Calculations on MoSeS (space group C2/m) with PBE+D3(BJ) yield an atomic volume of 19 Å³ per atom.